Simulation summary

Task: estimate the HSE06 result for Ba3Dy4O9 in R32 (remark: 4f moments left out).
Answer: net magnetic moment μ 0.0 μB per atom

Q: What does HSE06 give for fcc cobalt monohydride?
A: The E<sub>g</sub> (HSE06) is 1.17 eV.

Task: estimate the r2SCAN+U result for Fe<sub>2</sub>CuF<sub>6</sub> in P-1, no. 2.
Answer: formation energy per atom -2.2 eV atom⁻¹

Task: estimate the r2SCAN result for enargite Cu<sub>3</sub>AsS<sub>4</sub>.
Answer: density ρ 4.52 g/cm^3 and cohesion energy 3.58 eV atom⁻¹
Experiment gives Cu3AsS4 (Pmn21) a density of 4.37 g/cm³ (enargite).

Task: estimate the the free ion's multiplets result for La13Sm3Mg4Cu4 in R3m.
Answer: μ<sub>eff</sub> (free f ion, 300 K) 1.6 μB

Q: What does r2SCAN+rVV10 give for Sc<sub>2</sub>BaSe<sub>4</sub> in Cmcm, no. 63?
A: The net magnetic moment μ is 0.0 μB per atom.

Task: estimate the HSE06 result for B<sub>2</sub>C in P4/mmm, no. 123.
Answer: atomic volume 10 Å³/atom

Task: estimate the HSE06 result for MgKBr<sub>3</sub> in R3m, no. 160.
Answer: atomic volume 34 Å³/atom